Computed values

Crystal, Case, Method, Remark, net Bader charge of the reacting Ru atom at the TS [e], net Bader charge of the reacting Hf atom at the TS [e], net Bader charge of the reacting I atom at the TS [e]
clean Ru(0001), "reaction HfI4 → HfI3* + I*, lateral cell area: 1.01 nm²", r²SCAN+rVV10, other bonds change too, 0.01, 1.55, -0.34